unsupported 4-cation-layer (100) slab cleaved from ferroelectric o-ZrO2 (Pca21), polar axis c, with 2 H2O taken up on each face per 26 Å² cell by PBEsol on r2SCAN+rVV10 geometries (remark: the same calculation in r2SCAN+rVV10 missed its lab check; the bare film is only metastable) -> adsorption energy per H2O relative to the bare film (negative if favorable) -1.581 eV